Calculations on NaCl-type ScSe (-4.5% biaxial strain in the (111) plane, other dimensions held) with GGA-PBEsol yield a theoretical E_gap of 0.00 eV. With HSE, we obtain for CaGeO3 wollastonite (No. 2) (+2.4% biaxial strain in the (001) plane, other dimensions held) a theoretical E_gap of 5.17 eV. Calculations on rhombohedral ScVB2O6 (No. 148) with HSE yield a theoretical E_gap of 3.43 eV. Calculations on orthorhombic MgTa2S4 (No. 44) (at 16 GPa) with TPSSh yield a theoretical E_gap of 0.60 eV.